α-AlF3(01-12) with one added AlF3 unit, ligand transfer F* + SiCl4 → Cl* + SiFCl3, which hands Cl to the added Al atom (originally bonded to 5 F; already with 2 Cl in place of as many F), 1.92 nm² cell; rev-vdW-DF2//r²SCAN+rVV10 (remark: not checked against measurements); energy of adsorption before the reaction step (negative if bound) -0.52 eV
near-interface O vacancy with H incorporated in an amorphous Al2O3/bixbyite In2O3(001) stack, distance from interface 1 into the amorphous Al2O3: 5.2 Å; DFT (r2SCAN) (remark: one site in one model; the passivant doesn't stay bonded at the defect; this method missed its lab check); length of the O-H bond, charge +3 0.965 Å; harmonic wavenumber of the O-H stretching vibration for charge state +3 3699 cm-1; anharmonic O–H stretching frequency, charge state +3 3485 cm-1; O-D stretch frequency in the harmonic approximation, charge state +3 2693 cm-1; anharmonic stretch wavenumber of the O-D bond, charge +3 2579 cm-1
otherwise H-covered GaN(0001)-(2×2) N-adatom surface, reaction SiH3* + H* → SiH4(g) (recombinative desorption) at an adatom and the nearest rest atom (N-SiH3 and Ga-H), 1.05 nm² slab cell; transition-state theory on r²SCAN+rVV10 (remark: this method missed its lab check on barriers; the products lie above the transition state); lg(k/s⁻¹) at 700 °C -2.9; lg(k/s⁻¹) at 900 °C -0.2; lg(k/s⁻¹) at 1100 °C 1.7
h-boron nitride (space group P6_3/mmc, #194), K interstitial defect (K_i); r²SCAN+rVV10; Bader charge on K for defect charge state q = +1 0.79 e
cluster of 3 copper atoms on an octahedrally coordinated (1T) SnS2 monolayer, not reacted with the substrate; rev-vdW-DF2 (remark: the same calculation in r2SCAN+rVV10 missed its lab check; a much lower form may have been missed; rests on an intact structure that is metastable against reacting with the surface); energy of the heaped or upright form less the flat-lying form -0.28 eV
isolated neutral Ga–Sr diatomic system, b = 0 trajectory on the lowest electronic state found, as a function of relative translational energy; scalar-relativistic MP2 (remark: not checked against measurements); closest-approach distance at 1 eV 2.354 Å; closest-approach distance at 3 eV 2.087 Å; closest-approach distance at 10 eV 1.729 Å; closest-approach distance at 30 eV 1.399 Å; closest-approach distance at 100 eV 1.081 Å; closest-approach distance at 300 eV 0.827 Å
amorphous InGaZnO4, O atom (neighbours Zn at 1.90 Å (which has 4 O), Zn at 2.01 Å (4 O), In at 2.09 Å (5 O), In at 2.12 Å (6 O); 3.67 Å from the defect) at an O vacancy holding one H (charge +1; as H on metal; the missing O was bonded to 2 Ga and 2 Zn; nearest metals Zn at 1.7 Å, Ga at 1.7 Å, Ga at 2.3 Å, Zn at 2.6 Å and Zn at 3.6 Å); LAK on r²SCAN geometries (remark: such values missed their lab check; a learned potential made the glass); electric quadrupole coupling constant C_Q of the O-17 nucleus 0.96 MHz; quadrupolar asymmetry parameter ηQ 0.88
freestanding (100)-oriented brookite (Pbca) TiO2 film 6 cation layers thick, orientation given for a 9.2 × 5.4 × 5.1 Å bulk cell, each surface carrying 4 adsorbed H2O per 28 Å²; one-shot HSE06 on r²SCAN+rVV10 orbitals and geometries (remark: the same calculation in r2SCAN+rVV10 missed its lab check); specific surface energy (mean of both faces, relative to the crystal and free H2O at 0 K) -0.73 J m⁻²; total-energy change on adsorption per H2O added to the pristine slab (negative if stabilizing) -0.742 eV
tantalum metal (space group Im-3m, #229), (112)[-1-11] shear with a fixed superimposed hydrostatic pressure of 4 GPa, other stresses relaxed to their hydrostatic values, stress and strain in excess of the hydrostatic preload; DFT (r2SCAN) (remark: past the first instability in r2SCAN); lowest phonon frequency at 17.5% shear strain (small-supercell wavevectors, translational modes excluded, negative if imaginary) -0.78 THz
dissociation of AlH(NH3)⁺ into AlH⁺ and NH3 in the gas phase; ωB97M-V//ωB97X-D3(BJ) (remark: not checked against measurements); dissociation energy D_0 2.09 eV
monoclinic ZrO2 (space group P21/c), Os on Zr's site, net spin 1 μB at charge +3 and 2 μB at charge +2; DD-r²SCAN (remark: the host also self-traps holes; such barriers missed their lab check, and real ones can be far lower); height of the crossing point above the initial-state minimum in the configuration coordinate diagram, hole capture at q = +2 0.00 eV; Marcus barrier for hole capture in charge state +2 0.00 eV
quartz (silicon dioxide) (space group P3_221, #154), missing Si atom complexed with a P dopant on a Si site (v_Si–P_Si), C1-symmetric defect with net charge -3; RPBE at r²SCAN's lattice (remark: further local modes may be missing); shortest P–O bond length at the defect 1.465 Å
the gas-phase dissociation TiMeF⁻ → TiF⁻ + CH3; ωB97M-V//ωB97X-D3(BJ) (remark: not checked against measurements); dissociation energy D_0 2.52 eV
dissociative electron capture by gaseous SiHFClBr to give SiHFBr⁻ and atomic chlorine; PBE0-D3(BJ)//ωB97X-D3(BJ) (remark: not checked against measurements); reaction threshold energy from thermochemistry at 0 K 2.61 eV
gaseous Zr(NMe2)4, name: tetrakis(dimethylamido)zirconium (TDMAZ); r²SCAN-D4//ωB97X-D3(BJ) (remark: not checked against measurements); vertical ionization energy 6.68 eV; adiabatic IP 6.46 eV
near-interfacial V_Si center in a Si3N4-on-Si(001) stack, in Si, 9.3 Å from interface 2, site coordinated by 4 Si, EF at the Si VBM, chemical potential referenced to Si; hybrid DFT (HSE06) (remark: one site in one model; a nearby site is lower; a lower state of another sort isn't counted; not checked against measurements); defect formation energy in charge state +2 4.03 eV; defect formation energy in charge state +1 4.03 eV; defect formation energy in charge state 0 4.16 eV